compound; symmetry; system; theory; remark; result
niobium subnitride; P3̄1m, trigonal; Geᵢ defect; RPBE on r²SCAN geometries; "not checked against measurements; a lower, disordered structure isn't counted; it pushes an atom of N off its site"; solution energy of Ge relative to bulk Ge 4.15 eV
Ni_i in amorphous Y₂Si₂O₇; -; charge state -1, E_F at midgap, averaged over the lowest-energy site of each cell; DD-PBE0 on r²SCAN geometries; "not checked against measurements; a learned potential made the glass"; solution energy relative to an isolated Ni atom -0.21 eV
Cr_i in amorphous Si₃N₄; -; in the 0 charge state, mean over the most stable site of each cell; DD-PBE0 on r²SCAN geometries; "not checked against measurements; a learned potential made the glass; the guest binds to a flaw of the glass in some cells; the glass settled further in some cells"; solution energy relative to an isolated Cr atom -2.79 eV
a-CaMgSi₂O₆; -; one N2 molecule, most stable site in a single supercell, center 1.94 Å from the nearest unperturbed host atom, shortest guest–host distance d(N–Mg) = 2.33 Å; r²SCAN on r²SCAN+rVV10 geometries; "not checked against measurements; a learned potential made the glass; bonds of the glass change"; binding energy of the dissolved species in the host (free gas as zero, negative if bound) 0.87 eV
Ti2CN; I41/amd; Zn on N's site, an ordered alloy; PBEsol on r²SCAN geometries; not checked against measurements; defect formation energy of dissolved Zn, chemical potentials set by bulk Zn and N₂ 6.33 eV
Rh_i in amorphous Al₃O₃N; -; charge state +1, E_F at midgap, averaged over the lowest-energy site of each cell; HSE06 on r²SCAN geometries; "not checked against measurements; a learned potential made the glass"; solution energy relative to an isolated Rh atom -2.36 eV
divanadium nitride; P3̄1m, trigonal; Rh_N defect, most favorable crystallographically distinct site, rich conditions limited only by the pure elements or spontaneous vacancies, no other intermetallics or compounds included; optB86b-vdW on r²SCAN geometries; not checked against measurements; "dissolution energy of Rh from bulk Rh (V-rich) 3.01 eV; dissolution energy of Rh from bulk Rh (N-rich) 6.29 eV"
MoSi2; I4/mmm; Sc on Mo's site, rich limits set by the pure elements or spontaneous vacancies, ignoring other compounds; r2SCAN; "not checked against measurements; may not be converged with the cell's size"; "dissolution energy of Sc from bulk Sc (Mo-rich) 1.92 eV; dissolution energy of Sc from bulk Sc (Si-rich) 0.51 eV"
pentatitanium trisilicide; P6₃/mcm, hexagonal; Cd_Si defect, Δμ_i ≤ 0 and vacancy E_f ≥ 0 as the only bounds on the rich limits, no limits from other compounds; RPBE on r²SCAN geometries; not checked against measurements; "dissolution energy of Cd from bulk Cd (Ti-rich) 0.95 eV; dissolution energy of Cd from bulk Cd (Si-rich) 2.95 eV"
an extra Y atom in amorphous W64B20N16; -; relaxed from the largest voids, mean over sites; RPBE on r²SCAN geometries; "not checked against measurements; a learned potential made the glass"; solution energy relative to bulk Y -0.44 eV
niobium disilicide; P6₂22, hexagonal; Sb_Nb defect, Δμ_i ≤ 0 and vacancy E_f ≥ 0 as the only bounds on the rich limits, no limits from other compounds; PBEsol on r²SCAN geometries; not checked against measurements; "dissolution energy of Sb from bulk Sb (Nb-rich) 5.58 eV; dissolution energy of Sb from bulk Sb (Si-rich) 3.60 eV"
AlSc; Pm3̄m, cubic; Mg_Al defect; r2SCAN; not checked against measurements; solution energy of Mg relative to bulk Mg and bulk Al 0.55 eV